Calculated properties

GGA-PBEsol run on VTi7 (P-6m2, #187), -1% biaxial strain in the (0001) plane finished: lattice constant a = 2.845 Å, lattice constant c = 18.38 Å, density = 4.974 g/cm³, mean distance to the nearest neighbour = 2.802 Å, shortest distance from V to its first shell of neighbours = 2.729 Å, longest distance from V to its first shell of neighbours = 2.845 Å
revPBE run on ordered Sc0.375In0.25Al0.375N (Cm, #8), Cm order with 67% unlike pairs finished: theoretical band gap = 1.70 eV
GGA-PBEsol run on ordered In0.5Ga0.5N (P3m1, #156) (remark: doubtful: the gap is so narrow that the bands may be inverted) finished: mean electron mass = 0.04 electron masses
LAK run on ZrCr2NbP4 (Pm, #6), at 6 GPa finished: density of states within about 0.2 eV of the Fermi level = 0.262 states/eV per atom, spin polarisation near the Fermi level = 44.54 %, largest spin moment on one atom = 3.096 μB
GGA-PBE run on Sn2ZrPb3O9 (Cmm2, #35) finished: volume = 14.4 Å³ per atom
PW91 run on CuAu-ordered AlGaN2 (P-4m2) finished: hole mass (harmonic mean over directions) = 0.524 m_e
PET-OMat-S+D3(BJ) (machine-learned potential) run on GeSi2O6 (C222, #21), +2% uniaxial strain along [100] finished: energy relative to the unstrained cell = 2.113 meV/atom, uniaxial stress, positive in tension = 2.351 GPa
PET-OMAD-S (machine-learned potential) run on WTe2, sheet, +3% uniaxial strain along a shortest lattice vector finished: energy relative to the unstrained cell = 8.548 meV/atom, uniaxial stress, positive in tension = 2.495 N/m
PET-MAD-S 1.6 (machine-learned potential) run on PbSnSi2P2As2 (Cm, #8) (remark: doubtful: it relaxed to a cell whose proportions differ from the given one's by over 8%) finished: volume = 21.0 Å³ per atom
rev-vdW-DF2 run on B20 CoGe finished: volume = 12.6 Å³ per atom
r²SCAN run on MnSb (P63/mmc), started as Pnma (remark: doubtful: it includes the strain energy of another functional's geometry) finished: energy of formation = -0.18 eV per atom [observed: formation enthalpy = -27.2 kJ/mol, or -0.141 eV/atom (hexagonal, 298 K)]
GGA-PBE run on BiLi3O4 (Pmn2_1, #31) (remark: without LO-TO splitting) finished: top optical phonon = 612 cm⁻¹